Simulation summary

Task: estimate the DFT (r2SCAN) result for Ga1 In3 O6 (Ia-3).
Answer: gallium 4p occupation number per atom 0.8, DOS-weighted average of E − E<sub>VBM</sub> over occupied Ga 4p states -3.12 eV, oxygen 2p occupation number per atom 4.9 and DOS-weighted average of E − E<sub>VBM</sub> over occupied O 2p states -2.07 eV

Q: What does DFT (r2SCAN) give for AgInGeS3 (Cmcm)?
A: The b-axis hole effective mass is 0.44 mₑ, the c-axis hole effective mass is 0.49 mₑ and the hole effective mass along the a axis is 1.6 mₑ.

Task: estimate the DFT (r2SCAN) result for Hf3 Mn1 Se6 (R-3) (remark: metallic, and in good metals electrons carry most of the heat).
Answer: K/μ 1.47, longitudinal sound velocity v<sub>L</sub> 3.67 km s⁻¹, v<sub>t</sub> 2.19 km s⁻¹, average acoustic velocity 2.42 km s⁻¹, Debye temperature θ<sub>D</sub> 254 K and minimum lattice thermal conductivity 0.55 W/(m·K)

Task: estimate the r2SCAN+rVV10 result for Np1 Rb2 S6 Tb2 (C2/m).
Answer: absolute local spin moment on Np with SOC included and 4f moments omitted 2.79 Bohr magnetons

Q: What does r2SCAN+rVV10 give for Ag1 Be1 Br4 K1 (P2<sub>1</sub>/m)?
A: The electron DOS effective mass is 0.38 mₑ, the N<sub>c</sub> at room temperature is 5.9e+18 cm⁻³, the energy separation to the next conduction band is 0.63 eV, the hole effective mass m<sub>h</sub>* is 8.8 mₑ, the m<sub>dh</sub>* is 12 mₑ and the 300 K effective density of valence-band states N<sub>V</sub> is 9.9e+20 cm⁻³.

Task: estimate the r2SCAN shifted to the HSE06 gap + spin-orbit coupling result for AgBiZnF6 (P-31c).
Answer: direct-transition absorption onset at α = 1 × 10⁴ cm⁻¹ 4.36 eV, calculated E<sub>onset</sub> − E<sub>g</sub> 0.23 eV, direct-transition absorption onset at α = 10 × 10⁴ cm⁻¹ 4.56 eV, α at 589 nm (direct transitions only) 0.00 per μm and theoretical maximum power conversion efficiency of a 0.5 μm thick solar cell from direct absorption 0.0 %

Task: estimate the DFT (r2SCAN) result for Ba3 Bi2 O9 W1 (P-3c1).
Answer: average net Bader charge per Ba atom 1.60 e, average net Bader charge per Bi atom 1.91 e, average net Bader charge per W atom 3.12 e and average net Bader charge per O atom -1.30 e

Q: What does r2SCAN+U give for Ca1 F6 Mg1 Mn1 (P-31c)?
A: The average net Bader charge per Ca atom is 1.68 e, the average net Bader charge per Mg atom is 1.79 e, the average net Bader charge per Mn atom is 1.67 e and the average net Bader charge per F atom is -0.86 e.

Task: estimate the r2SCAN+rVV10 result for Ba3InN (C2/m).
Answer: elastic stiffness constant C<sub>44</sub> 2.4 GPa, elastic stiffness constant C<sub>55</sub> 5.0 GPa, elastic stiffness constant C<sub>66</sub> 8.8 GPa, elastic stiffness constant C<sub>15</sub> 1.0 GPa, elastic stiffness constant C<sub>25</sub> 1.1 GPa and elastic stiffness constant C<sub>35</sub> 3.1 GPa

Q: What does DFT (r2SCAN) give for KCaAsO4 (Cmcm)?
A: The d<sub>NN</sub>(As–O) is 1.67 Å, the d<sub>NN</sub>(Ca–O) is 2.28 Å and the d<sub>NN</sub>(K–O) is 2.59 Å.

Task: estimate the DFT (r2SCAN) result for Ca1 Pt2 Ti1 (P4/mmm).
Answer: titanium 3d occupation number per atom 2.8, titanium 3d band centre (filled states only, Fermi level at zero) -2.91 eV, platinum 5d occupation number per atom 9.1 and platinum 5d band centre (filled states only, Fermi level at zero) -3.62 eV

Q: What does hybrid DFT (HSE06) give for Ca3 Na1 O6 Ru1 (R-3c)?
A: The calculated energy band gap is 2.8 eV.